Simulation summary

Within r2SCAN+rVV10, Cs1 P3 Zn4 (space group P4/mmm) is found to have a calculated density of 4.82 g/cm3, a decomposition energy (negative if stable) of -50 meV per atom and a cohesive energy (E_coh) of 2.69 eV per atom.
C1 N4 Si2 W2 (space group P6₃/mmc) was studied in GGA-PBE, where its calculated density equals 8.07 g/cm3, its decomposition energy (negative if stable) equals -56 meV per atom, its cohesive energy (E_coh) equals 6.85 eV per atom and its electronic density of states at the Fermi level N(EF) equals 0.03 per eV per atom.
Cr2 O4 Si1 (space group Fddd) was studied in r2SCAN+U, where its calculated density equals 4.23 g/cm3 and its decomposition energy (negative if stable) equals 90 meV per atom.
Tl2CuMnFeS4 (space group P4222) was studied in r2SCAN+rVV10, where its calculated density equals 6.16 g/cm3, its decomposition energy (negative if stable) equals -8 meV per atom and its cohesive energy (E_coh) equals 3.91 eV per atom.